Computed values

rock-salt VC (Fm-3m) by DFT (LDA) => D(E) averaged from about 0.2 eV below to about 0.2 eV above E_F 0.546 states/eV per atom, average Fermi velocity 4.789 10⁵ m/s